PET-OMAD-S (machine-learned potential) predicts that In2PSb in R3m (+1.6% biaxial strain in the (11-20) plane) has an energy relative to the unstrained cell of 4.425 meV/atom and a mean in-plane stress, positive in tension of 1.439 GPa. PBEsol predicts that lanthanum scandium oxide (LaScO3) in Pnma (on the lattice of LaLuO3) has an electron effective mass of 1.41 m_e. PBEsol gives a sheet of TiMoSe2Te2 a formation energy of -0.6 eV/atom. r²SCAN gives lithium tungsten oxide (Li2W2O7) in P-1 (-1% biaxial strain in the (001) plane) (remark: doubtful) a hole mass (harmonic mean over directions) of 5.325 m_e.